First-principles data

PBE+U gives KCoCrF6 in C2/c, No. 15 a lattice constant a of 10.35 Å, a lattice constant b of 10.55 Å, a lattice constant c of 7.262 Å and a β of the conventional cell of 134.2 °.

PET-MAD-S 1.6 (machine-learned potential) gives ordered Ta0.5Nb0.5P in Imm2, No. 44 (ε_biax = -1% in the (010) plane) (remark: without LO-TO splitting) a highest zone-center phonon of 374 cm-1.

GGA-PBE gives LuGa2AlO6 in R3 an elastic constant C13 of 92.18 GPa, an elastic constant C33 of 253.8 GPa, an elastic constant C44 of 68.78 GPa, a Poisson's ratio (Hill average) of 0.305, a longitudinal speed of sound in a polycrystal of 6.318 km/s and a transverse speed of sound in a polycrystal of 3.348 km/s.

MACE-MPA-0 (machine-learned potential) gives RhNi2Cu in Cmmm, No. 65 a formation energy of 0.0 eV/atom.

GGA-PBEsol predicts that ordered CdSe0.5S0.5 in P-4m2, No. 115 (ε_biax = +0.75% in the (001) plane) has a volume of 27 Å³/atom.

GGA-PBEsol predicts that Mg2YTaO6 in P4/mmm has an electron effective mass of 0.23 m_e.

TPSS predicts that hcp Ir in P63/mmc (at 15 GPa) (remark: doubtful) has a mean Fermi velocity of 5.544 10⁵ m/s.

r²SCAN predicts that ZrNb5CN5 in P3m1, No. 156 (at 8 GPa) has a lattice constant a of 3.127 Å, a lattice constant c of 15.27 Å, a density of 8.189 g/cm³, a mean distance to the nearest neighbour of 2.191 Å and a mean distance from the Zr site to its 6 nearest neighbours of 2.239 Å.

rSCAN gives Li3FeN2 in Ibam (+1.8% shear strain between [001] and [100]) a density of states within about 0.4 eV of the Fermi level of 0.390 states/eV per atom, a spin polarisation near the Fermi level of 45.00 % and a largest spin moment on one atom of 1.966 μB.

GW (G0W0 from LDA) gives CaMgAsBr in Pmm2, No. 25 a calculated smallest direct gap of 2.027 eV.

r²SCAN gives monoclinic HfO2 in P21/c an energy relative to the fluorite structure of -83.71 meV/atom.

GGA-PBE gives Co2AgCu2 in R-3m (+1.2% biaxial strain in the (0001) plane) a density of states within about 0.2 eV of the Fermi level of 0.592 states/eV per atom, a spin polarisation near the Fermi level of -48.22 %, a largest spin moment on one atom of 1.707 μB, an energy relative to the unstrained cell of 3.263 meV/atom and a mean in-plane stress, positive in tension of 3.395 GPa.